Calculated properties

When gaseous MoO2(Me-amd)2 (name: bis(N,N'-dimethylacetamidinato)dioxomolybdenum) is calculated with G0W0@ωB97X-D3(BJ)//ωB97X-D3(BJ) (remark: not checked against measurements), the binding energy of occupied level 13, counted from the highest, with levels of like energy grouped is 13.2 eV, the binding energy of occupied level 14, counted from the highest, with levels of like energy grouped is 13.6 eV, the binding energy of occupied level 15, counted from the highest, with levels of like energy grouped is 13.9 eV, the binding energy of occupied level 16, counted from the highest, with levels of like energy grouped is 14.2 eV, the binding energy of occupied level 17, counted from the highest, with levels of like energy grouped is 14.6 eV and the binding energy of occupied level 18, counted from the highest, with levels of like energy grouped is 14.8 eV.
When gaseous Sn(OAc) (name: (acetato)tin) is calculated with G0W0@ωB97X-D3(BJ)//ωB97X-D3(BJ) (remark: not checked against measurements), the binding energy of occupied level 13, counted from the highest, with levels of like energy grouped is 30.3 eV and the binding energy of occupied level 14, counted from the highest, with levels of like energy grouped is 33.6 eV.
We ran G0W0@ωB97X-D3(BJ)//ωB97X-D3(BJ) on gaseous ZrCl3(NCO) (name: trichloro(isocyanato)zirconium) (remark: not checked against measurements) and found that its binding energy of occupied level 13, counted from the highest, with levels of like energy grouped is 39.0 eV.
We ran G0W0@ωB97X-D3(BJ)//ωB97X-D3(BJ) on gaseous Fe(iPr-amd)2 (name: bis(N,N'-diisopropylacetamidinato)iron) (remark: not checked against measurements) and found that its binding energy of occupied level 13, counted from the highest, with levels of like energy grouped is 10.9 eV, its binding energy of occupied level 14, counted from the highest, with levels of like energy grouped is 11.6 eV, its binding energy of occupied level 15, counted from the highest, with levels of like energy grouped is 11.6 eV, its binding energy of occupied level 16, counted from the highest, with levels of like energy grouped is 11.7 eV, its binding energy of occupied level 17, counted from the highest, with levels of like energy grouped is 11.8 eV and its binding energy of occupied level 18, counted from the highest, with levels of like energy grouped is 11.9 eV.
When gaseous Ru(NH2)2 (name: diamidoruthenium) is calculated with G0W0@ωB97X-D3(BJ)//ωB97X-D3(BJ) (remark: not checked against measurements; a ground state's spin is unsure), the binding energy of occupied level 13, counted from the highest, with levels of like energy grouped is 16.0 eV and the binding energy of occupied level 14, counted from the highest, with levels of like energy grouped is 25.6 eV.
When gaseous Au(C2H4) (name: (ethylene)gold) is calculated with G0W0@ωB97X-D3(BJ)//ωB97X-D3(BJ) (remark: not checked against measurements), the binding energy of occupied level 13, counted from the highest, with levels of like energy grouped is 25.4 eV.
We ran G0W0@ωB97X-D3(BJ)//ωB97X-D3(BJ) on gaseous GeF4(NMe3) (name: tetrafluoro(trimethylamine)germanium) and found that its binding energy of occupied level 13, counted from the highest, with levels of like energy grouped is 19.6 eV.
We ran G0W0@ωB97X-D3(BJ)//ωB97X-D3(BJ) on gaseous MoH(CO)3 (name: tricarbonylhydridomolybdenum) (remark: not checked against measurements) and found that its binding energy of occupied level 13, counted from the highest, with levels of like energy grouped is 19.1 eV and its binding energy of occupied level 14, counted from the highest, with levels of like energy grouped is 34.4 eV.
When gaseous CuCl(thf) (name: chloro(tetrahydrofuran)copper) is calculated with G0W0@ωB97X-D3(BJ)//ωB97X-D3(BJ) (remark: not checked against measurements), the binding energy of occupied level 13, counted from the highest, with levels of like energy grouped is 17.0 eV, the binding energy of occupied level 14, counted from the highest, with levels of like energy grouped is 18.2 eV, the binding energy of occupied level 15, counted from the highest, with levels of like energy grouped is 18.5 eV, the binding energy of occupied level 16, counted from the highest, with levels of like energy grouped is 20.9 eV, the binding energy of occupied level 17, counted from the highest, with levels of like energy grouped is 21.4 eV and the binding energy of occupied level 18, counted from the highest, with levels of like energy grouped is 22.3 eV.
We ran G0W0@ωB97X-D3(BJ)//ωB97X-D3(BJ) on gaseous IrCp(PMe3) (name: (cyclopentadienyl)(trimethylphosphine)iridium) (remark: not checked against measurements) and found that its binding energy of occupied level 13, counted from the highest, with levels of like energy grouped is 11.9 eV, its binding energy of occupied level 14, counted from the highest, with levels of like energy grouped is 12.9 eV, its binding energy of occupied level 15, counted from the highest, with levels of like energy grouped is 13.5 eV, its binding energy of occupied level 16, counted from the highest, with levels of like energy grouped is 13.5 eV, its binding energy of occupied level 17, counted from the highest, with levels of like energy grouped is 13.7 eV and its binding energy of occupied level 18, counted from the highest, with levels of like energy grouped is 13.8 eV.
When gaseous Nb(NtBu) (name: (tert-butylimido)niobium) is calculated with G0W0@ωB97X-D3(BJ)//ωB97X-D3(BJ) (remark: not checked against measurements), the binding energy of occupied level 13, counted from the highest, with levels of like energy grouped is 26.1 eV and the binding energy of occupied level 14, counted from the highest, with levels of like energy grouped is 37.5 eV.
We ran G0W0@ωB97X-D3(BJ)//ωB97X-D3(BJ) on gaseous Cr(CO)4(SMe2) (name: tetracarbonyl(dimethyl sulfide)chromium) (remark: not checked against measurements) and found that its binding energy of occupied level 13, counted from the highest, with levels of like energy grouped is 15.4 eV, its binding energy of occupied level 14, counted from the highest, with levels of like energy grouped is 15.7 eV, its binding energy of occupied level 15, counted from the highest, with levels of like energy grouped is 15.7 eV, its binding energy of occupied level 16, counted from the highest, with levels of like energy grouped is 16.2 eV, its binding energy of occupied level 17, counted from the highest, with levels of like energy grouped is 16.4 eV and its binding energy of occupied level 18, counted from the highest, with levels of like energy grouped is 17.9 eV.
When gaseous Sc(iPr)Cl2 (name: dichloro(isopropyl)scandium) is calculated with G0W0@ωB97X-D3(BJ)//ωB97X-D3(BJ) (remark: not checked against measurements), the binding energy of occupied level 13, counted from the highest, with levels of like energy grouped is 23.1 eV, the binding energy of occupied level 14, counted from the highest, with levels of like energy grouped is 23.8 eV, the binding energy of occupied level 15, counted from the highest, with levels of like energy grouped is 25.2 eV and the binding energy of occupied level 16, counted from the highest, with levels of like energy grouped is 39.4 eV.
We ran G0W0@ωB97X-D3(BJ)//ωB97X-D3(BJ) on gaseous SeO2Br (name: bromodioxoselenium) (remark: not checked against measurements) and found that its binding energy of occupied level 13, counted from the highest, with levels of like energy grouped is 16.0 eV, its binding energy of occupied level 14, counted from the highest, with levels of like energy grouped is 16.2 eV, its binding energy of occupied level 15, counted from the highest, with levels of like energy grouped is 20.7 eV, its binding energy of occupied level 16, counted from the highest, with levels of like energy grouped is 21.4 eV, its binding energy of occupied level 17, counted from the highest, with levels of like energy grouped is 25.6 eV and its binding energy of occupied level 18, counted from the highest, with levels of like energy grouped is 30.1 eV.
We ran G0W0@ωB97X-D3(BJ)//ωB97X-D3(BJ) on gaseous OsI3 (name: osmium triiodide) (remark: not checked against measurements) and found that its binding energy of occupied level 13, counted from the highest, with levels of like energy grouped is 11.1 eV, its binding energy of occupied level 14, counted from the highest, with levels of like energy grouped is 11.5 eV, its binding energy of occupied level 15, counted from the highest, with levels of like energy grouped is 11.8 eV, its binding energy of occupied level 16, counted from the highest, with levels of like energy grouped is 12.1 eV, its binding energy of occupied level 17, counted from the highest, with levels of like energy grouped is 12.7 eV and its binding energy of occupied level 18, counted from the highest, with levels of like energy grouped is 12.7 eV.
We ran G0W0@ωB97X-D3(BJ)//ωB97X-D3(BJ) on gaseous Ta(iPr)Cl4 (name: tetrachloro(isopropyl)tantalum) (remark: not checked against measurements) and found that its binding energy of occupied level 13, counted from the highest, with levels of like energy grouped is 14.6 eV, its binding energy of occupied level 14, counted from the highest, with levels of like energy grouped is 15.6 eV, its binding energy of occupied level 15, counted from the highest, with levels of like energy grouped is 16.1 eV, its binding energy of occupied level 16, counted from the highest, with levels of like energy grouped is 19.6 eV, its binding energy of occupied level 17, counted from the highest, with levels of like energy grouped is 22.8 eV and its binding energy of occupied level 18, counted from the highest, with levels of like energy grouped is 24.5 eV.
We ran G0W0@ωB97X-D3(BJ)//ωB97X-D3(BJ) on gaseous SiH2(NHtBu) (name: (tert-butylamido)dihydridosilicon) (remark: not checked against measurements) and found that its binding energy of occupied level 13, counted from the highest, with levels of like energy grouped is 15.3 eV, its binding energy of occupied level 14, counted from the highest, with levels of like energy grouped is 15.5 eV, its binding energy of occupied level 15, counted from the highest, with levels of like energy grouped is 16.3 eV, its binding energy of occupied level 16, counted from the highest, with levels of like energy grouped is 17.3 eV, its binding energy of occupied level 17, counted from the highest, with levels of like energy grouped is 18.9 eV and its binding energy of occupied level 18, counted from the highest, with levels of like energy grouped is 22.6 eV.
We ran G0W0@ωB97X-D3(BJ)//ωB97X-D3(BJ) on gaseous Si(NMe2)(OEt) (name: (dimethylamido)(ethoxo)silicon) and found that its binding energy of occupied level 13, counted from the highest, with levels of like energy grouped is 16.4 eV and its binding energy of occupied level 14, counted from the highest, with levels of like energy grouped is 17.4 eV.
We ran G0W0@ωB97X-D3(BJ)//ωB97X-D3(BJ) on gaseous Mo(NtBu)2Cl (name: bis(tert-butylimido)chloromolybdenum) (remark: not checked against measurements) and found that its binding energy of occupied level 13, counted from the highest, with levels of like energy grouped is 15.4 eV, its binding energy of occupied level 14, counted from the highest, with levels of like energy grouped is 15.7 eV, its binding energy of occupied level 15, counted from the highest, with levels of like energy grouped is 17.9 eV, its binding energy of occupied level 16, counted from the highest, with levels of like energy grouped is 22.5 eV, its binding energy of occupied level 17, counted from the highest, with levels of like energy grouped is 23.0 eV and its binding energy of occupied level 18, counted from the highest, with levels of like energy grouped is 23.7 eV.
When gaseous ClO2 (name: chlorine dioxide) is calculated with G0W0@ωB97X-D3(BJ)//ωB97X-D3(BJ) (remark: not checked against measurements), the binding energy of occupied level 13, counted from the highest, with levels of like energy grouped is 32.4 eV, the binding energy of occupied level 14, counted from the highest, with levels of like energy grouped is 33.1 eV and the binding energy of occupied level 15, counted from the highest, with levels of like energy grouped is 36.6 eV.
When gaseous GeF2(NH2) (name: amidodifluorogermanium) is calculated with G0W0@ωB97X-D3(BJ)//ωB97X-D3(BJ) (remark: not checked against measurements), the binding energy of occupied level 13, counted from the highest, with levels of like energy grouped is 27.7 eV, the binding energy of occupied level 14, counted from the highest, with levels of like energy grouped is 35.9 eV and the binding energy of occupied level 15, counted from the highest, with levels of like energy grouped is 36.4 eV.
We ran G0W0@ωB97X-D3(BJ)//ωB97X-D3(BJ) on gaseous SiF2(NEtMe) (name: (ethylmethylamido)difluorosilicon) (remark: not checked against measurements) and found that its binding energy of occupied level 13, counted from the highest, with levels of like energy grouped is 16.4 eV, its binding energy of occupied level 14, counted from the highest, with levels of like energy grouped is 16.5 eV, its binding energy of occupied level 15, counted from the highest, with levels of like energy grouped is 17.1 eV, its binding energy of occupied level 16, counted from the highest, with levels of like energy grouped is 17.4 eV, its binding energy of occupied level 17, counted from the highest, with levels of like energy grouped is 17.4 eV and its binding energy of occupied level 18, counted from the highest, with levels of like energy grouped is 18.8 eV.
When gaseous V(NHMe)4 (name: tetrakis(methylamido)vanadium) is calculated with G0W0@ωB97X-D3(BJ)//ωB97X-D3(BJ) (remark: not checked against measurements), the binding energy of occupied level 13, counted from the highest, with levels of like energy grouped is 14.4 eV, the binding energy of occupied level 14, counted from the highest, with levels of like energy grouped is 15.3 eV, the binding energy of occupied level 15, counted from the highest, with levels of like energy grouped is 15.8 eV, the binding energy of occupied level 16, counted from the highest, with levels of like energy grouped is 21.0 eV and the binding energy of occupied level 17, counted from the highest, with levels of like energy grouped is 26.1 eV.
When gaseous SiCl2Br (name: bromodichlorosilyl radical) is calculated with G0W0@ωB97X-D3(BJ)//ωB97X-D3(BJ) (remark: not checked against measurements), the binding energy of occupied level 13, counted from the highest, with levels of like energy grouped is 25.6 eV and the binding energy of occupied level 14, counted from the highest, with levels of like energy grouped is 26.4 eV.